Calculations on Cu7Ge (Fm-3m) with the RPA on a reaction (on r2SCAN's orbitals) yield an energy released on reaction with solid S (RPA) of 0.79 eV per S atom. Calculations on SnAuCu (I4/mmm, no. 139) with the RPA on a reaction (on r2SCAN's orbitals) yield an energy released on reaction with solid S (RPA) of 0.79 eV per S atom. Calculations on ZrWMo (Imma) with the RPA on a reaction (on r2SCAN's orbitals) yield an energy released on reaction with solid S (RPA) of 3.35 eV per S atom. With the RPA on a reaction (on r2SCAN's orbitals), we obtain for half-Heusler CuMgSb an energy released on reaction with solid S (RPA) of 2.40 eV per S atom. Calculations on MoPt (Pmma) with the RPA on a reaction (on r2SCAN's orbitals) yield an energy released on reaction with solid S (RPA) of 1.25 eV per S atom. With the RPA on a reaction (on r2SCAN's orbitals), we obtain for tetragonal pentamolybdenum trisilicide an energy released on reaction with solid S (RPA) of 1.28 eV per S atom.